compound; symmetry; method; net spin magnetisation including spin-orbit coupling [μB per formula unit]
La6Pt4Bi; Cmcm; DFT (r2SCAN); 0.67
Pb2U3Se8; C2/m; r2SCAN+rVV10; 5.68
Ra2HgF8; Immm; DFT (r2SCAN); 0.67
Cu2RhTeO6; P-1; r2SCAN+U; 0.99
Sr3LaAl3TaO12; Cmmm; DFT (r2SCAN); 0.95
Sc4Os7Ge6; Im-3m; DFT (r2SCAN); 0.00
Sr6Bi2PS; P2_1/c; r2SCAN+rVV10; 0.97
Ba2AuGa; R3m; r2SCAN+rVV10; 0.47
Sr2CaTaO6; P2_1/c; DFT (r2SCAN); 1.00
La8Ir4Pt; C2/m; DFT (r2SCAN); 0.62
V9Au2Al; Pmmm; DFT (r2SCAN); 0.15
La6NiPt2; P21/c; DFT (r2SCAN); 0.63